Computed values

crystal, method, minimum bond length from adsorbed-species carbon to surface iridium [Å], longest C-C bond length in the adsorbate [Å]
cyclo[C(CHCH)CHCHCHCH]* on Ir(211), rev-vdW-DF2, 2.09, 1.50